formula  space group  case  method  ε_static as supplied to AMSET  effective polar-optical-phonon (POP) energy [meV]
Na2CdTeS  P3m1  -  phonons at Γ and the response to a field (r²SCAN)  11.1  24
TiGe2O6  C2/c  -  phonons at Γ and the response to a field (r²SCAN+U)  10.5  73
RhSbTe  P213  -  phonons at Γ and the response to a field (r²SCAN)  29.5  25
Na3InO3  P-1  -  phonons at Γ and the response to a field (r²SCAN)  7.6  45
beta-LiGaO2  -  -  phonons at Γ and the response to a field (r²SCAN)  6.6  81
Cd4BeTe5  I-4  -  phonons at Γ and the response to a field (r²SCAN+rVV10)  10.4  21
ternary skutterudite Ge3Ir2S3  R-3  -  phonons at Γ and the response to a field (r²SCAN)  16.9  29
Zn3Al2Te6  R3  -  phonons at Γ and the response to a field (r²SCAN+rVV10)  9.9  25
AgBe2GaTe4  I-42m  -  phonons at Γ and the response to a field (r²SCAN+rVV10)  10.2  34
Cu2Zn3(AsO4)4  P1  -  phonons at Γ and the response to a field (r²SCAN+U)  9.7  40
TeSe  P1  -  phonons at Γ and the response to a field (r²SCAN+rVV10)  24.1  14
Zn5Te4S  I-4  temperature: 900, bands: hse06, carriers: electrons, doping: 19  phonons at Γ and the response to a field (r²SCAN)  10.4  28
SnGeO4  Cmmm  -  phonons at Γ and the response to a field (r²SCAN)  12.5  75
hexagonal antiperovskite Ba3SbN  P63/mmc  -  phonons at Γ and the response to a field (r²SCAN+rVV10)  32.5  24
AgCuZnSiTe4  I-4  temperature: 600, bands: hse06, carriers: holes, doping: 19  phonons at Γ and the response to a field (r²SCAN+rVV10)  11.6  24
Cu2Cd3(PO4)4  P1  -  phonons at Γ and the response to a field (r²SCAN+U)  8.5  37
tetragonal SrWO4  -  -  phonons at Γ and the response to a field (r²SCAN)  8.7  44
beta-NaFeO2-type LiGaSe2  -  -  phonons at Γ and the response to a field (r²SCAN+rVV10)  7.9  35
SrBi2Te4  R-3m  -  phonons at Γ and the response to a field (r²SCAN+rVV10)  35.9  15
InGa2N3  Cmc21  -  phonons at Γ and the response to a field (r²SCAN)  11.1  82
tetragonal Cu2S  -  temperature: 600, bands: hse06, carriers: electrons, doping: 19  phonons at Γ and the response to a field (r²SCAN)  14.3  26
Mg2ZnAs2  P3m1  -  phonons at Γ and the response to a field (r²SCAN+rVV10)  24.7  30
SnGe2O6  C2/c  -  phonons at Γ and the response to a field (r²SCAN)  7.9  60
YVO4  I41/amd  temperature: 900, bands: hse06, carriers: electrons, doping: 19  phonons at Γ and the response to a field (r²SCAN)  11.2  62